{"formula": "EuNiIO₆", "sg": "#149", "xc": "DFT-r2SCAN", "Bader volume averaged over Eu sites [Å³]": 16.3, "Bader volume averaged over Ni sites [Å³]": 8.4, "Bader volume averaged over I sites [Å³]": 8.4, "Bader volume averaged over O sites [Å³]": 13.7}
{"formula": "MgRhSn", "sg": "#129", "xc": "DFT-r2SCAN", "Bader volume averaged over Mg sites [Å³]": 6.5, "Bader volume averaged over Rh sites [Å³]": 21.9, "Bader volume averaged over Sn sites [Å³]": 30.0}
{"formula": "MnNi₇As₂", "sg": "#139", "xc": "DFT-r2SCAN", "Bader volume averaged over Mn sites [Å³]": 10.4, "Bader volume averaged over Ni sites [Å³]": 11.9, "Bader volume averaged over As sites [Å³]": 15.3}
{"formula": "SiP2O7", "sg": "P21/c", "xc": "DFT-r2SCAN", "Bader volume averaged over Si sites [Å³]": 2.5, "Bader volume averaged over P sites [Å³]": 2.5, "Bader volume averaged over O sites [Å³]": 12.4}
{"formula": "TiNiPt₂", "sg": "#123", "xc": "DFT-r2SCAN", "Bader volume averaged over Ti sites [Å³]": 8.7, "Bader volume averaged over Ni sites [Å³]": 11.2, "Bader volume averaged over Pt sites [Å³]": 17.9}
{"formula": "Lu₄C₇", "sg": "#14", "xc": "DFT-r2SCAN", "Bader volume averaged over Lu sites [Å³]": 13.1, "Bader volume averaged over C sites [Å³]": 13.4}
{"formula": "K2CaCu6O2(AsO4)4", "sg": "C2", "xc": "r²SCAN+U", "Bader volume averaged over K sites [Å³]": 20.9, "Bader volume averaged over Ca sites [Å³]": 12.3, "Bader volume averaged over Cu sites [Å³]": 10.1, "Bader volume averaged over As sites [Å³]": 7.7, "Bader volume averaged over O sites [Å³]": 14.7}
{"formula": "KTlSO₄", "sg": "#11", "xc": "DFT-r2SCAN", "Bader volume averaged over K sites [Å³]": 19.5, "Bader volume averaged over Tl sites [Å³]": 31.4, "Bader volume averaged over S sites [Å³]": 3.6, "Bader volume averaged over O sites [Å³]": 17.4}
{"formula": "Mg₆PtZn₅", "sg": "#10", "xc": "DFT-r2SCAN", "Bader volume averaged over Mg sites [Å³]": 6.1, "Bader volume averaged over Pt sites [Å³]": 35.1, "Bader volume averaged over Zn sites [Å³]": 26.2}
{"formula": "CaTi₄S₈", "sg": "#12", "xc": "DFT-r2SCAN", "Bader volume averaged over Ca sites [Å³]": 14.2, "Bader volume averaged over Ti sites [Å³]": 8.9, "Bader volume averaged over S sites [Å³]": 28.4}
{"formula": "WTe₃O₁₂", "sg": "#2", "xc": "DFT-r2SCAN", "Bader volume averaged over W sites [Å³]": 8.5, "Bader volume averaged over Te sites [Å³]": 8.2, "Bader volume averaged over O sites [Å³]": 13.0}
{"formula": "RbGeI3", "sg": "Pna21", "xc": "r²SCAN+rVV10", "Bader volume averaged over Rb sites [Å³]": 30.0, "Bader volume averaged over Ge sites [Å³]": 20.7, "Bader volume averaged over I sites [Å³]": 50.4}
{"formula": "PrPd₂Ge", "sg": "#62", "xc": "DFT-r2SCAN", "Bader volume averaged over Pr sites [Å³]": 19.9, "Bader volume averaged over Pd sites [Å³]": 20.4, "Bader volume averaged over Ge sites [Å³]": 17.2}
{"formula": "SrMgTe₂", "sg": "#166", "xc": "r²SCAN+rVV10", "Bader volume averaged over Sr sites [Å³]": 20.1, "Bader volume averaged over Mg sites [Å³]": 7.1, "Bader volume averaged over Te sites [Å³]": 48.9}
{"formula": "Li₄AlCr₃O₈", "sg": "#10", "xc": "r²SCAN+U", "Bader volume averaged over Li sites [Å³]": 2.9, "Bader volume averaged over Al sites [Å³]": 3.1, "Bader volume averaged over Cr sites [Å³]": 7.5, "Bader volume averaged over O sites [Å³]": 12.5}
{"formula": "V₄W₅", "sg": "#12", "xc": "DFT-r2SCAN", "Bader volume averaged over V sites [Å³]": 10.5, "Bader volume averaged over W sites [Å³]": 18.0}